Relaxed structures from a DFT study of an As vacancy near the interface of Al2O3 on cation-terminated In0.5Ga0.5As(001)

They can include metastable forms and reference structures, such as a clean host or a free molecule. Learned potentials proposed many of the starting structures, and made any amorphous part.

A periodic cell (Al58As47Ga28H2In28O98, charge +1), relaxed in r2SCAN:
261
Lattice="11.849 0 0 0 11.7451 0 0.4268 0.5867 31.418" pbc="T T T"
In 0.478 0.119 0.048
In 6.538 5.63 0.014
Ga 9.111 3.142 0.104
O 7.886 10.595 0.136
Ga 2.668 3.325 0.241
In 11.458 6.592 0.272
In 6.147 0.065 0.46
Ga 2.918 9.172 0.845
Ga 8.991 9.276 0.845
As 4.392 4.755 1.518
As 7.659 1.819 1.66
As 10.267 4.719 1.668
As 7.542 7.474 1.742
As 1.688 1.675 1.823
As 1.562 7.475 1.832
As 10.559 10.791 1.878
As 4.428 10.636 2.001
In 0.056 3.222 3.118
In 5.931 3.276 3.07
Ga 9.031 0.374 3.218
Ga 3.119 6.096 3.189
Ga 8.891 6.084 3.238
In 6.005 8.969 3.273
In 0.089 9.124 3.304
Ga 3.014 0.356 3.387
As 1.695 4.648 4.63
As 7.641 10.55 4.619
As 4.467 1.81 4.713
As 10.313 1.848 4.718
As 7.526 4.639 4.688
As 4.343 7.606 4.738
As 10.3 7.588 4.67
As 1.69 10.557 4.787
In 6.04 0.255 6.119
Ga 3.041 3.23 6.143
In 0.097 6.139 6.102
Ga 8.961 9.088 6.122
In 11.891 0.313 6.154
Ga 8.92 3.24 6.175
In 5.986 6.147 6.162
Ga 3.029 9.097 6.22
As 7.587 1.74 7.641
As 1.671 1.769 7.616
As 4.385 4.685 7.634
As 10.318 4.706 7.608
As 1.643 7.616 7.638
As 7.586 7.644 7.615
As 4.417 10.577 7.634
As 10.302 10.56 7.615
Ga 3.032 0.303 9.069
Ga 8.951 0.274 9.091
In 5.976 3.21 9.092
In 11.891 3.211 9.073
Ga 3.026 6.156 9.067
Ga 8.967 6.182 9.061
In 5.987 9.097 9.098
In 11.876 9.083 9.088
As 1.641 4.707 10.529
As 7.592 4.714 10.529
As 1.627 10.592 10.524
As 4.384 1.748 10.582
As 10.317 1.744 10.573
As 4.381 7.6 10.552
As 10.314 7.6 10.594
As 7.583 10.561 10.566
Ga 2.982 9.096 11.926
In 6.03 0.315 12.044
Ga 2.984 3.246 11.961
Ga 8.948 3.253 11.987
In 6.023 6.178 12.03
Ga 8.919 9.07 12.016
In 11.897 0.268 12.064
In 11.944 6.137 12.057
As 4.357 10.522 13.366
As 1.664 1.819 13.519
As 7.61 1.844 13.496
As 4.393 4.638 13.473
As 10.306 4.706 13.541
As 1.59 7.734 13.524
As 10.26 10.522 13.485
As 7.598 7.614 13.55
Ga 3.318 6.449 14.63
Ga 3.031 11.968 14.821
Ga 8.933 0.297 14.914
In 11.57 2.886 14.896
In 5.964 9.168 14.895
In 5.98 3.229 15.037
Ga 9.01 6.196 15.085
In 11.646 8.996 15.102
As 1.592 10.558 16.226
As 4.501 1.482 16.323
As 7.39 10.8 16.329
As 4.519 7.533 16.427
As 7.712 4.53 16.506
As 10.385 1.404 16.644
As 10.364 7.427 16.743
Ga 2.857 8.938 17.534
Ga 8.75 9.131 17.463
Ga 3.14 2.865 17.714
In 6.532 6.414 17.801
Ga 8.911 2.798 18.035
In 1.998 5.476 17.997
O 1.592 7.612 18.143
In 0.652 12.022 18.16
In 6.098 0.401 18.349
O 7.354 8.196 18.38
O 1.671 2.079 18.608
O 7.871 1.494 18.95
O 4.446 3.3 18.982
H 9.657 3.714 19.032
O 3.083 9.994 18.96
O 8.772 10.174 19.108
O 3.516 5.963 19.509
O 4.352 0.712 19.61
Al 0.91 8.202 19.639
O 0.914 4.621 19.718
O 5.847 10.338 19.726
Al 4.753 4.777 19.84
O 6.184 5.818 19.806
O 11.351 9.216 19.779
Al 7.277 9.319 19.77
O 11.724 11.677 20.028
Al 1.225 2.926 20.099
Al 10.199 10.638 20.126
Al 4.106 10.764 20.121
Al 4.436 2.2 20.644
O 11.863 7.028 20.655
Al 8.061 1.459 20.774
O 11.525 2.499 20.799
O 2.28 8.261 20.818
O 6.326 2.176 20.936
Al 3.194 6.809 21.003
O 9.633 0.511 21.107
O 2.683 2.904 21.106
Al 0.535 5.488 21.193
O 7.253 8.222 21.2
O 4.838 4.004 21.422
Al 6.296 6.713 21.376
Al 10.941 8.393 21.441
O 8.614 3.094 21.511
O 9.575 9.63 21.486
Al 11.474 0.842 21.658
O 3.239 10.583 21.751
Al 10.348 3.277 21.927
O 2.21 5.635 21.943
O 7.408 11.907 21.943
Al 6.789 3.665 21.951
O 4.64 6.928 21.959
O 4.359 1.131 22.209
O 11.007 4.914 22.168
Al 2.177 9.228 22.337
O 1.308 0.916 22.389
O 7 5.429 22.374
Al 3.127 4.067 22.454
O 9.869 7.411 22.498
Al 8.475 8.59 22.548
O 0.366 9.103 22.498
Al 6.042 1.05 22.649
Al 9.034 11.47 22.816
Al 2.907 12.026 22.854
O 10.906 11.459 23.057
O 11.071 2.316 23.23
O 6.569 2.676 23.391
Al 10.329 6.015 23.451
O 2.892 8.083 23.545
O 1.65 3.753 23.598
O 4.203 4.753 23.708
O 8.569 9.976 23.726
Al 1.117 2.052 23.796
Al 3.832 6.556 23.824
Al 11.881 10.261 23.827
O 8.888 1.17 23.948
O 7.605 7.696 23.858
O 1.877 10.366 24.01
Al 7.337 5.986 24.057
O 9.01 5.173 24.232
O 2.844 1.286 24.364
O 11.788 6.359 24.409
O 6.23 12.185 24.403
Al 7.388 1.758 24.63
Al 1.217 5.11 24.725
O 5.304 6.807 24.744
Al 10.366 1.67 24.889
Al 2.451 8.977 25.022
Al 8.197 8.939 25.138
O 12.142 1.445 25.228
Al 5.096 4.648 25.246
O 2.659 5.96 25.238
O 11.068 9.564 25.223
O 6.857 4.788 25.257
O 6.389 9.54 25.421
O 9.501 7.574 25.561
Al 8.595 4.135 25.711
Al 11.438 7.777 25.684
O 10.291 3.354 25.766
Al 3.733 1.463 25.892
Al 5.432 8.152 25.904
Al 6.113 11.216 25.883
O 4.675 3.024 25.97
O 7.88 2.521 26.087
O 1.29 8.323 26.152
O 3.761 8.767 26.159
O 9.789 0.497 26.273
O 1.079 4.308 26.304
O 4.608 11.806 26.559
O 8.631 9.704 26.72
Al 10.325 10.507 26.699
Al 0.776 1.053 26.846
O 4.571 5.359 26.9
Al 2.66 5.114 27.019
O 11.187 6.579 27.038
O 2.431 1.499 27.13
Al 11.46 3.671 27.086
Al 9.421 6.653 27.061
O 6.627 7.463 27.078
O 12.131 11.177 27.057
O 6.981 12.057 27.221
O 8.787 5.032 27.256
Al 8.502 1.266 27.373
Al 2.632 8.118 27.55
Al 4.897 3.665 27.738
O 11.585 2.077 27.869
O 1.958 6.474 27.961
Al 5.643 6.329 28.116
Al 7.671 8.828 28.052
O 3.142 3.822 28.211
O 10.858 9.45 28.214
Al 12.152 6.218 28.44
O 4.21 7.583 28.351
Al 5.443 12.12 28.366
O 4.946 2.102 28.485
O 8.873 2.658 28.549
O 6.319 4.609 28.46
O 8.903 7.454 28.479
O 6.102 9.703 28.452
Al 0.39 10.426 28.619
Al 8.063 4.212 28.719
O 11.787 4.507 28.679
O 1.991 9.534 28.66
Al 3.111 1.966 28.765
O 9.259 12.04 28.823
Al 10.56 1.439 29.22
O 3.739 11.912 29.158
Al 5.212 8.562 29.42
Al 10.03 8.473 29.469
O 8.473 9.492 29.539
O 6.189 7.1 29.743
O 11.473 7.187 29.678
Al 3.045 10.474 29.75
O 11.768 11.789 29.71
Al 8.093 11.151 29.791
O 6.54 12.028 29.838
O 1.748 2.15 29.924
Al 0.656 3.55 30.021
O 8.347 4.747 30.436
O 10.913 2.693 30.574
O 4.189 9.371 30.575
H 4.146 3.276 30.696
O 1.499 4.673 31.071
O 10.485 8.802 31.194
O 2.142 10.773 31.231

A periodic cell (Al58As47Ga28H2In28O98, charge +3), relaxed in r2SCAN:
261
Lattice="11.849 0 0 0 11.7451 0 0.4268 0.5867 31.418" pbc="T T T"
In 6.551 5.636 0.012
In 0.485 0.119 0.05
Ga 9.116 3.142 0.102
O 7.908 10.609 0.139
Ga 2.674 3.324 0.229
In 11.46 6.605 0.273
In 6.158 0.067 0.458
Ga 9.004 9.285 0.849
Ga 2.932 9.171 0.853
As 4.407 4.749 1.51
As 7.673 1.816 1.66
As 10.282 4.717 1.663
As 7.562 7.472 1.74
As 1.71 1.671 1.82
As 1.575 7.468 1.83
As 10.58 10.791 1.884
As 4.448 10.631 2.003
In 0.075 3.22 3.096
In 5.946 3.273 3.055
Ga 9.048 0.373 3.208
Ga 3.137 6.088 3.172
Ga 8.909 6.076 3.229
In 6.024 8.961 3.261
In 0.111 9.118 3.296
Ga 3.035 0.352 3.378
As 1.718 4.636 4.617
As 7.667 10.536 4.608
As 4.493 1.801 4.707
As 10.338 1.844 4.706
As 7.548 4.626 4.683
As 4.364 7.596 4.727
As 10.325 7.576 4.664
As 1.716 10.547 4.782
In 6.071 0.242 6.093
In 11.914 0.306 6.125
Ga 3.064 3.219 6.119
In 0.127 6.127 6.078
In 6.008 6.138 6.136
Ga 8.987 9.075 6.099
Ga 8.946 3.227 6.156
Ga 3.059 9.085 6.201
As 7.625 1.714 7.632
As 1.697 1.755 7.601
As 4.413 4.67 7.616
As 10.35 4.69 7.595
As 1.681 7.596 7.626
As 7.614 7.626 7.6
As 10.332 10.547 7.596
As 4.456 10.561 7.621
Ga 3.07 0.292 9.025
In 6.006 3.189 9.047
In 11.919 3.194 9.046
Ga 3.062 6.135 9.04
Ga 8.994 6.16 9.025
In 11.91 9.07 9.043
Ga 8.987 0.244 9.069
In 6.025 9.078 9.074
As 1.67 4.693 10.516
As 7.629 4.678 10.504
As 4.435 7.56 10.542
As 1.68 10.568 10.484
As 4.417 1.737 10.557
As 10.357 1.713 10.567
As 10.342 7.589 10.558
As 7.622 10.531 10.568
Ga 3.031 3.243 11.918
Ga 8.966 3.207 11.949
Ga 3.036 9.075 11.864
In 11.975 0.249 12.017
In 6.06 0.304 12
In 6.076 6.128 12.009
In 11.958 6.135 12.005
Ga 8.965 9.033 11.99
As 4.415 10.473 13.325
As 10.338 10.486 13.45
As 1.757 1.795 13.497
As 7.611 1.832 13.495
As 4.426 4.616 13.486
As 10.348 4.663 13.499
As 1.638 7.711 13.478
As 7.667 7.553 13.563
Ga 3.359 6.455 14.589
In 11.65 2.861 14.81
Ga 3.1 11.909 14.765
Ga 8.985 12.013 14.806
In 5.97 9.071 14.854
Ga 8.96 5.998 15.039
In 5.986 3.214 15.068
In 11.817 9.048 15.052
As 7.558 10.638 16.202
As 4.638 1.315 16.306
As 1.583 10.718 16.255
As 4.48 7.536 16.448
As 10.289 1.524 16.552
As 7.633 4.565 16.583
As 10.348 7.431 16.62
Ga 2.83 9.013 17.412
Ga 8.773 9.102 17.577
In 6.438 6.461 17.888
In 0.375 0.511 18.067
Ga 8.877 2.884 18.05
In 6.377 12.008 18.148
Ga 3.42 2.013 18.18
O 1.469 7.973 18.201
O 7.333 8.237 18.443
O 1.604 2.182 18.538
In 11.914 6.441 18.54
O 7.901 1.523 18.944
O 4.456 3.281 19.011
H 9.713 3.761 19.012
O 2.829 10.017 19.066
O 8.735 10.242 19.126
O 3.452 6.021 19.497
O 4.034 0.828 19.575
Al 1.358 9.039 19.614
O 5.751 10.454 19.649
O 0.696 4.753 19.684
Al 4.62 4.812 19.818
O 6.122 5.812 19.839
Al 7.213 9.386 19.828
O 11.49 9.354 19.842
Al 1.164 3.069 20.026
O 11.691 11.792 19.99
Al 3.995 10.873 20.131
Al 10.198 10.708 20.171
O 11.684 6.984 20.563
Al 4.424 2.286 20.717
Al 8.03 1.49 20.791
O 11.497 2.586 20.788
O 6.292 2.184 20.929
O 2.245 8.298 20.938
Al 3.127 6.81 20.975
O 9.606 0.542 21.12
O 2.607 3.012 21.064
O 7.163 8.272 21.223
Al 0.453 5.532 21.29
O 4.786 4.027 21.43
Al 6.213 6.733 21.409
Al 10.984 8.412 21.412
O 9.563 9.584 21.41
O 8.576 3.127 21.501
Al 11.459 0.932 21.689
O 3.189 10.61 21.756
O 7.38 11.905 21.925
Al 10.305 3.324 21.953
Al 6.74 3.701 21.958
O 2.122 5.675 21.954
O 4.557 6.943 21.988
O 4.34 1.119 22.173
O 10.95 4.944 22.26
O 1.299 0.96 22.39
O 6.94 5.457 22.396
Al 3.063 4.126 22.467
O 9.894 7.45 22.514
Al 8.484 8.593 22.537
O 0.365 9.095 22.536
Al 2.181 9.24 22.461
Al 6.023 1.049 22.661
Al 9.014 11.512 22.84
Al 2.875 12.051 22.874
O 10.893 11.454 23.017
O 11.045 2.298 23.2
O 6.533 2.68 23.381
Al 10.273 6.085 23.543
O 1.613 3.784 23.611
O 2.905 8.121 23.636
O 4.168 4.773 23.719
O 8.581 9.991 23.698
Al 1.109 2.08 23.813
Al 11.852 10.273 23.841
O 8.86 1.205 23.946
Al 3.831 6.584 23.857
O 7.617 7.715 23.85
O 1.868 10.393 24.034
Al 7.248 6.025 24.096
O 8.948 5.206 24.258
O 2.84 1.317 24.363
O 11.785 6.395 24.434
O 6.215 12.189 24.397
Al 7.353 1.782 24.643
O 5.338 6.834 24.728
Al 1.199 5.141 24.758
Al 10.341 1.693 24.908
Al 2.452 9.024 25.1
Al 8.205 8.955 25.127
O 12.121 1.454 25.224
O 11.06 9.584 25.239
Al 5.06 4.609 25.256
O 6.812 4.771 25.263
O 2.652 5.977 25.261
O 6.393 9.55 25.407
O 9.515 7.574 25.545
Al 8.562 4.153 25.718
Al 11.445 7.803 25.716
O 10.277 3.375 25.756
Al 3.719 1.456 25.909
Al 5.439 8.169 25.918
Al 6.104 11.217 25.886
O 4.663 3.004 25.977
O 7.867 2.532 26.094
O 1.287 8.352 26.201
O 3.772 8.776 26.21
O 9.772 0.509 26.263
O 1.067 4.314 26.32
O 4.591 11.792 26.549
O 8.629 9.707 26.715
Al 10.314 10.523 26.719
Al 0.759 1.065 26.85
O 4.563 5.351 26.898
Al 2.654 5.114 27.042
O 11.183 6.583 27.048
O 2.415 1.497 27.134
Al 11.438 3.685 27.095
Al 9.417 6.658 27.058
O 6.625 7.461 27.077
O 12.12 11.188 27.065
O 6.969 12.065 27.214
O 8.774 5.04 27.262
Al 8.489 1.274 27.381
Al 2.636 8.111 27.597
Al 4.893 3.662 27.753
O 11.564 2.085 27.865
O 1.95 6.471 27.983
Al 5.642 6.327 28.123
Al 7.667 8.83 28.053
O 3.138 3.816 28.221
O 10.853 9.455 28.216
O 4.209 7.563 28.384
O 6.089 9.704 28.434
Al 5.441 12.109 28.375
O 4.942 2.092 28.483
O 6.31 4.61 28.47
Al 12.141 6.218 28.454
O 8.903 7.464 28.472
O 8.859 2.66 28.555
Al 0.389 10.428 28.625
Al 8.056 4.216 28.728
O 11.773 4.509 28.69
O 1.988 9.534 28.682
Al 3.107 1.959 28.772
O 9.262 12.037 28.809
Al 10.561 1.435 29.227
O 3.735 11.908 29.159
Al 5.22 8.564 29.428
Al 10.027 8.476 29.471
O 8.464 9.493 29.542
O 6.214 7.112 29.741
O 11.463 7.191 29.685
O 11.766 11.79 29.717
Al 3.047 10.475 29.765
Al 8.105 11.154 29.796
O 6.547 12.021 29.839
O 1.742 2.147 29.927
Al 0.653 3.55 30.027
O 8.35 4.75 30.442
O 10.911 2.689 30.578
O 4.2 9.376 30.582
H 4.153 3.276 30.685
O 1.5 4.669 31.076
O 10.49 8.814 31.194
O 2.152 10.775 31.249

A periodic cell (Al58As47Ga28H2In28O98, charge -1), relaxed in r2SCAN:
261
Lattice="11.849 0 0 0 11.7451 0 0.4268 0.5867 31.418" pbc="T T T"
In 6.534 5.632 0.022
In 0.473 0.127 0.054
Ga 9.108 3.146 0.105
O 7.872 10.591 0.129
Ga 2.668 3.337 0.255
In 11.449 6.594 0.273
In 6.138 0.069 0.455
Ga 2.909 9.186 0.845
Ga 8.979 9.276 0.846
As 4.377 4.772 1.52
As 7.641 1.832 1.651
As 10.248 4.729 1.668
As 7.52 7.487 1.744
As 1.666 1.693 1.826
As 1.542 7.497 1.828
As 10.54 10.801 1.874
As 4.411 10.655 2
In 11.881 3.235 3.138
In 5.91 3.287 3.081
Ga 9.007 0.385 3.221
Ga 3.089 6.115 3.196
Ga 8.867 6.099 3.249
In 5.982 8.985 3.287
In 0.063 9.138 3.318
Ga 2.989 0.372 3.396
As 1.661 4.678 4.631
As 7.609 10.575 4.62
As 4.436 1.829 4.717
As 10.277 1.864 4.717
As 7.494 4.66 4.691
As 4.308 7.626 4.737
As 10.269 7.605 4.675
As 1.657 10.579 4.791
In 6.003 0.272 6.144
In 11.904 6.157 6.132
Ga 8.922 9.109 6.135
In 11.854 0.337 6.174
Ga 3.007 3.26 6.153
Ga 8.886 3.258 6.192
In 5.943 6.162 6.18
Ga 2.99 9.116 6.239
As 1.621 1.818 7.61
As 7.543 1.771 7.648
As 4.341 4.707 7.645
As 10.269 4.727 7.623
As 7.535 7.673 7.611
As 4.369 10.602 7.643
As 10.259 10.582 7.616
As 1.601 7.64 7.65
Ga 8.905 0.3 9.108
Ga 2.975 0.351 9.076
In 5.936 3.24 9.13
In 11.855 3.252 9.112
Ga 2.973 6.172 9.104
Ga 8.897 6.204 9.083
In 5.925 9.104 9.125
In 11.83 9.113 9.115
As 1.579 10.645 10.513
As 4.321 1.784 10.587
As 10.266 1.774 10.577
As 1.597 4.733 10.57
As 7.508 4.773 10.563
As 4.323 7.618 10.573
As 10.254 7.622 10.585
As 7.524 10.587 10.558
Ga 2.893 9.115 11.941
In 5.959 0.334 12.048
Ga 2.98 3.298 12.043
Ga 8.882 3.293 11.992
Ga 8.856 9.092 12.022
In 11.848 0.295 12.085
In 5.874 6.161 12.14
In 11.903 6.211 12.095
As 4.307 10.531 13.361
As 1.615 1.836 13.536
As 7.518 1.887 13.47
As 10.261 4.724 13.527
As 7.54 7.628 13.542
As 1.562 7.782 13.52
As 10.158 10.586 13.476
As 4.203 4.752 13.605
Ga 2.995 11.973 14.839
Ga 8.87 0.402 14.928
In 11.481 2.874 14.91
In 5.894 9.157 14.914
In 5.869 3.282 14.991
In 11.572 8.995 14.997
Ga 2.609 6.122 15.121
Ga 8.942 6.186 15.085
As 1.519 10.536 16.189
As 4.468 1.488 16.32
As 7.388 10.779 16.31
As 4.45 7.538 16.367
As 7.625 4.541 16.493
As 10.382 1.332 16.641
As 10.354 7.434 16.694
Ga 8.758 9.122 17.443
Ga 2.841 8.942 17.49
Ga 3.14 2.919 17.731
In 6.421 6.468 17.74
In 2.072 5.411 17.821
Ga 8.901 2.767 17.947
O 1.64 7.59 18.148
In 6.089 0.412 18.254
O 7.399 8.158 18.375
In 1.252 11.652 18.502
O 1.78 1.92 18.692
O 7.852 1.477 18.931
O 4.556 3.208 19.003
H 9.594 3.69 18.987
O 2.888 10.163 18.959
O 8.775 10.15 19.127
O 3.55 5.904 19.465
O 4.404 0.654 19.633
Al 0.919 8.136 19.618
O 0.929 4.577 19.664
Al 7.268 9.278 19.74
O 5.769 10.185 19.706
Al 4.802 4.729 19.798
O 6.204 5.808 19.784
O 11.365 9.164 19.759
Al 1.26 2.889 20.063
Al 10.231 10.612 20.104
Al 4.116 10.726 20.125
O 11.81 11.583 20.115
Al 4.469 2.174 20.618
Al 8.086 1.435 20.735
O 11.895 6.997 20.676
O 11.569 2.46 20.802
O 2.324 8.241 20.783
Al 3.227 6.765 20.939
O 6.352 2.141 20.962
O 9.672 0.494 21.083
O 2.715 2.889 21.105
Al 0.57 5.435 21.137
O 7.283 8.2 21.197
Al 6.315 6.691 21.341
O 4.88 3.999 21.415
Al 10.969 8.373 21.431
O 8.64 3.068 21.499
O 9.626 9.627 21.502
Al 11.515 0.805 21.649
O 3.25 10.562 21.755
Al 10.378 3.243 21.897
Al 6.81 3.65 21.933
O 2.241 5.614 21.911
O 4.653 6.918 21.942
O 7.443 11.88 21.927
O 11.042 4.882 22.138
O 4.385 1.112 22.215
Al 2.199 9.195 22.313
O 1.337 0.899 22.405
Al 3.168 4.055 22.426
O 7.035 5.418 22.354
O 9.891 7.391 22.49
Al 8.498 8.577 22.532
O 0.394 9.086 22.492
Al 6.078 1.048 22.617
Al 9.065 11.448 22.79
Al 2.936 12.016 22.86
O 10.93 11.459 23.076
O 11.095 2.322 23.237
O 6.6 2.677 23.389
Al 10.373 5.981 23.409
O 2.904 8.073 23.539
O 1.681 3.747 23.592
O 4.224 4.753 23.694
O 8.585 9.961 23.718
Al 1.137 2.052 23.787
Al 3.852 6.55 23.773
Al 11.908 10.249 23.818
O 8.914 1.151 23.937
O 7.621 7.683 23.855
Al 7.405 5.964 24.021
O 1.894 10.357 24.019
O 9.056 5.156 24.216
O 2.869 1.283 24.368
O 11.806 6.344 24.4
O 6.257 12.178 24.39
Al 7.417 1.748 24.61
Al 1.242 5.097 24.71
O 5.289 6.8 24.749
Al 10.391 1.659 24.87
Al 2.463 8.965 25.014
Al 8.208 8.929 25.125
O 12.166 1.45 25.228
Al 5.116 4.698 25.235
O 6.886 4.808 25.245
O 2.677 5.949 25.231
O 11.088 9.553 25.215
O 6.396 9.538 25.415
O 9.512 7.572 25.562
Al 8.616 4.129 25.702
Al 11.448 7.762 25.669
O 10.304 3.343 25.768
Al 3.757 1.484 25.886
Al 5.436 8.148 25.893
Al 6.132 11.22 25.869
O 4.69 3.054 25.961
O 7.893 2.517 26.072
O 1.302 8.31 26.146
O 3.769 8.772 26.161
O 9.808 0.492 26.27
O 1.091 4.307 26.298
O 4.632 11.823 26.552
O 8.641 9.703 26.707
Al 10.341 10.5 26.682
Al 0.798 1.053 26.841
O 4.585 5.377 26.905
Al 2.672 5.121 27.004
O 11.198 6.576 27.034
O 2.45 1.508 27.125
Al 11.476 3.665 27.078
Al 9.432 6.653 27.058
O 6.628 7.472 27.079
O 12.15 11.176 27.051
O 8.799 5.033 27.248
O 7 12.054 27.216
Al 8.518 1.268 27.362
Al 2.64 8.12 27.547
Al 4.908 3.678 27.725
O 11.601 2.074 27.866
O 1.967 6.475 27.958
Al 7.676 8.835 28.039
Al 5.648 6.339 28.12
O 3.154 3.832 28.204
O 10.866 9.455 28.208
Al 12.162 6.218 28.437
O 4.212 7.592 28.36
Al 5.454 12.13 28.353
O 4.958 2.113 28.472
O 8.878 2.665 28.536
O 6.33 4.618 28.456
O 8.909 7.457 28.473
O 6.108 9.71 28.451
Al 0.399 10.43 28.615
Al 8.072 4.218 28.712
O 11.795 4.506 28.672
O 2 9.539 28.656
Al 3.123 1.98 28.761
O 9.265 12.05 28.826
O 3.75 11.92 29.148
Al 10.575 1.438 29.217
Al 5.218 8.572 29.423
Al 10.034 8.479 29.461
O 8.48 9.502 29.522
O 6.194 7.109 29.745
O 11.481 7.193 29.672
Al 3.054 10.486 29.744
O 11.776 11.79 29.706
Al 8.093 11.158 29.783
O 6.543 12.039 29.829
O 1.753 2.154 29.913
Al 0.663 3.552 30.018
O 8.352 4.754 30.427
O 10.917 2.695 30.567
O 4.195 9.384 30.575
H 4.132 3.268 30.703
O 1.501 4.681 31.06
O 10.473 8.802 31.189
O 2.143 10.787 31.218
